Calculated properties

| compound | symmetry | system | method | remark | ρ(300 K) [μΩ·cm] | experiment |
|---|---|---|---|---|---|---|
| Sc4AgZn | P4/mmm | - | r²SCAN | - | 96 | - |
| CaAu2GaAl intermetallic | I-4m2 | lattice parameters set to CaZn2GaAl values | r²SCAN | - | 16 | - |
| Ti6GaSb (titanium gallium antimonide) | Pm-3 | - | r²SCAN | doubtful | 113 | - |
| PdNi2Sn intermetallic | P4/mmm | - | PBEsol | doubtful | 38 | - |
| Ca2PtAu intermetallic | Amm2 | - | PBEsol | - | 8 | - |
| La2Rh3Au intermetallic | R-3m | - | PBEsol | - | 43 | - |
| CaZn2Ag2 intermetallic | I4/mmm | - | r²SCAN | - | 10 | - |
| CuAl5 intermetallic | P-3m1 | - | PBEsol | - | 6 | - |
| Ca2RhZn3 intermetallic | R-3m | - | PBEsol | - | 25 | - |
| Zr2MoAu intermetallic | Fm-3m | lattice parameters set to Ti2MoAu values | PBEsol | - | 15 | - |
| TiRu intermetallic | P4/mmm | - | PBEsol | - | 5 | - |
| Hf2Sn intermetallic | I4/mmm | lattice parameters set to Ti2Sn values | PBEsol | - | 28 | - |
| Ba2AuCu | P4/mmm | - | PBEsol | - | 28 | - |
| TaV3Ge2C2 | P3m1 | - | PBEsol | - | 25 | - |
| LaPdGeP | P4/nmm | - | PBEsol | - | 45 | - |
| MgIn2 intermetallic | R32 | - | PBEsol | - | 11 | - |
| Pt2PdGa | P4/mmm | - | r²SCAN | - | 5 | - |
| barium silicide (BaSi2) | I41/amd | - | PBEsol | - | 50 | - |
| Ti2LiSb3 (titanium lithium antimonide) | P-4m2 | lattice parameters set to Ti2ZnSb3 values | PBEsol | - | 82 | - |
| YZrAl6 intermetallic | P-6m2 | - | PBEsol | - | 71 | - |
| MAX-phase V2CGe | - | P = 3 GPa | r²SCAN | - | 27 | V2CGe (P63/mmc) at ambient pressure: resistivity 36 μΩ cm (300 K) |
| W2IrRu intermetallic | P4/mmm | - | PBEsol | - | 11 | - |
| Sc3O (scandium oxide) | P63/mcm | - | PBEsol | - | 41 | - |
| gold (Au) | Fm-3m | - | r²SCAN | - | 3 | resistivity 2.19 μΩ cm (annealed) |
| Nb3Mo2Ru intermetallic | P4/mmm | - | r²SCAN | - | 15 | - |
| MgYCu4 intermetallic | F-43m | - | r²SCAN | - | 14 | - |
| Sc2HfIr2 intermetallic | P-3m1 | - | PBEsol | - | 15 | - |
| ordered Ba0.5Ca0.5 | Cmmm | - | r²SCAN | - | 61 | - |
| CaLaAuZn intermetallic | F-43m | - | r²SCAN | - | 34 | - |
| ordered Hf2In0.5Al0.5 | P-6m2 | lattice parameters set to Sc4InAl values | r²SCAN | - | 69 | - |
| TaRu2Co intermetallic | P4/mmm | - | PBEsol | - | 12 | - |
| SrZn2GaSi (strontium zinc gallium silicide) | I4mm | - | PBEsol | - | 15 | - |